Q: What does a model fitted to full electron-phonon transport (PBEsol, on bands fitted to HSE06's) give for cubic strontium calcium oxide (SrCa<sub>3</sub>O<sub>4</sub>) in Pm-3m, No. 221?
A: The best power factor with electrons, as a mean over directions, by a model fitted to full matrix elements is 7.2 μW/(cm K²).

Task: estimate the a model fitted to full electron-phonon transport (PBEsol, on bands fitted to HSE06's) result for tetragonal copper magnesium aluminum selenide (CuMg<sub>2</sub>AlSe<sub>4</sub>) in I-42m, No. 121.
Answer: best power factor with electrons, as a mean over directions, by a model fitted to full matrix elements 5.3 μW/(cm K²)